Al4Sb3As in P-43m, Br on As's site, an ordered alloy by r2SCAN+rVV10 with HSE06 band edges (remark: such peaks were too low in GaN) -> emission peak if radiative (hole capture at charge +1) 0.62 eV